B2 cesium iodide by r2SCANh -> TO phonon frequency at Γ 55.9 1/cm [observed: zone-centre TO phonon = 62 cm⁻¹ (infrared reflectivity oscillator fit)]
rock salt silver(I) fluoride by HSEsol -> TO phonon frequency at Γ 181 1/cm [observed: zone-centre TO phonon = 176 cm⁻¹ (low temperature)]
rock-salt CoO (Fm-3m) by HSEsol -> TO phonon frequency at Γ 367 1/cm [observed: zone-centre TO phonon = 347 cm⁻¹ (rock-salt, neutron scattering)]
fluorite calcium fluoride by AM05 -> TO phonon frequency at Γ 235 1/cm [observed: zone-centre TO phonon = 260 cm⁻¹ (fluorite, single crystal, far-infrared reflectivity oscillator fit)]
kyawthuite (bismuth antimonate) by BLYP (remark: the highest polar mode's) -> TO phonon frequency at Γ 617 1/cm
calomel (mercury(I) chloride) by r2SCAN (remark: the highest polar mode's) -> TO phonon frequency at Γ 231 1/cm
xenotime-type scandium phosphate by r2SCAN0 (remark: the highest polar mode's) -> TO phonon frequency at Γ 1117 1/cm
rock salt calcium sulfide by OFR2 -> TO phonon frequency at Γ 235 1/cm [observed: zone-centre TO phonon = 229 cm⁻¹]
rock salt magnesium sulfide (Fm-3m) by optB88-vdW -> TO phonon frequency at Γ 228 1/cm [observed: zone-centre TO phonon = 237 cm⁻¹ (NaCl type)]
α-tin (Fd-3m) by r2SCANh -> TO phonon frequency at Γ 195 1/cm, zone-center LO phonon frequency 195 1/cm [observed: zone-centre TO phonon = 196 cm⁻¹ (α (diamond structure), 298 K, degenerate with LO), zone-centre LO phonon = 197 cm⁻¹ (α-Sn, diamond structure, degenerate with TO)]
tetragonal Na3PS4 (P-421c) by revPBE (remark: the highest polar mode's) -> TO phonon frequency at Γ 534 1/cm
B1 chromium nitride by HSE06+D3 -> TO phonon frequency at Γ 444 1/cm
BiCu3S3 (P2_12_12_1) by revPBE+D3 (remark: it relaxed far from the starting structure; the highest polar mode's) -> TO phonon frequency at Γ 372 1/cm
rock salt strontium oxide by BLYP -> TO phonon frequency at Γ 184 1/cm [observed: zone-centre TO phonon = 227 cm⁻¹]
TlCl (Pm-3m) by vdW-DF2 -> TO phonon frequency at Γ 43.4 1/cm [observed: zone-centre TO phonon = 63.7 cm⁻¹ (table mostly at 300 K)]
fluorite-type strontium chloride by revPBE -> TO phonon frequency at Γ 111 1/cm [observed: zone-centre TO phonon = 141 cm⁻¹ (fluorite, F1u mode, infrared)]
tungsten oxytetrachloride (WOCl4) (I4) by r2SCAN0 (remark: the highest polar mode's) -> TO phonon frequency at Γ 903 1/cm
sodium iodide (NaI) (Fm-3m) by HSE06 -> TO phonon frequency at Γ 106 1/cm [observed: zone-centre TO phonon = 117 cm⁻¹ (infrared reflectivity oscillator fit)]
spinel tricobalt tetroxide by PBE0 (remark: the highest polar mode's) -> TO phonon frequency at Γ 686 1/cm
rutile-type zinc fluoride by LDA (remark: the highest polar mode's) -> TO phonon frequency at Γ 407 1/cm
K2NiF4-type strontium orthotitanate by r2SCAN+D4 (remark: the highest polar mode's) -> TO phonon frequency at Γ 553 1/cm
tetragonal potassium copper fluoride (I4/mcm) by HSE06+D3 (remark: the highest polar mode's) -> TO phonon frequency at Γ 501 1/cm
rock salt europium telluride by PBE -> TO phonon frequency at Γ 109 1/cm [observed: zone-centre TO phonon = 102.3 cm⁻¹ (IR measurements)]
chromium(III) oxide (Cr2O3) (R-3c) by PBE (remark: the highest polar mode's) -> TO phonon frequency at Γ 587 1/cm